When a (112) slab of η′-Sn5Cu6 is calculated with r2SCAN meta-GGA (remark: on (112), C next to Sn, H to Cu), the energy of dissociatively adsorbed CH4 with adjacent fragments, using the r²SCAN functional is 0.39 eV. We ran r2SCAN meta-GGA on a (001) slab of Rh8ScThB8 [No. 115] (remark: on (001), nearest to B and Th) and found that its energy of dissociatively adsorbed CH4 with adjacent fragments, using the r²SCAN functional is 0.09 eV. When a (110) slab of InGd [No. 123] is calculated with r2SCAN meta-GGA (remark: on (110), C next to Gd, H to Gd and In), the energy of dissociatively adsorbed CH4 with adjacent fragments, using the r²SCAN functional is 0.33 eV. We ran r2SCAN meta-GGA on the (101) surface of AuTl5Bi2 [C2/c] (remark: on (101), C next to Tl, H to Au and Bi) and found that its energy of dissociatively adsorbed CH4 with adjacent fragments, using the r²SCAN functional is 2.39 eV. We ran r2SCAN meta-GGA on a (11-20) slab of SnPd3Sc2 [No. 164] (remark: on (11−20), next to Pd and Sc) and found that its energy of dissociatively adsorbed CH4 with adjacent fragments, using the r²SCAN functional is -0.32 eV. When a (110) slab of CdTe is calculated with r2SCAN meta-GGA (remark: on (110), C next to Cd, H to Te), the energy of dissociatively adsorbed CH4 with adjacent fragments, using the r²SCAN functional is 1.89 eV. We ran r2SCAN meta-GGA on the (0001) surface of Ba8Nb7O24 [P-3m1] (remark: on (0001), C next to Nb, H to O) and found that its energy of dissociatively adsorbed CH4 with adjacent fragments, using the r²SCAN functional is 2.39 eV. When a (010) slab of FeSr4O6 [No. 15] is calculated with r2SCAN meta-GGA (remark: on (010), C next to Sr, H to O), the energy of dissociatively adsorbed CH4 with adjacent fragments, using the r²SCAN functional is 0.88 eV. When a (100) slab of Cr4GaSe8 [No. 216] is calculated with r2SCAN meta-GGA (remark: on (100), nearest to Cr and Se), the energy of dissociatively adsorbed CH4 with adjacent fragments, using the r²SCAN functional is 1.86 eV.